Simulation summary

At the DFT-r2SCAN level, monoclinic Cu1 O6 Pd1 Te1 (C2/c, No. 15) shows an energy offset ΔE to the next same-spin valence band of 0.00 eV.
According to r2SCAN+U, Mg6CoMnO8 (P4/mmm) has an energy offset ΔE to the next same-spin valence band of 0.14 eV.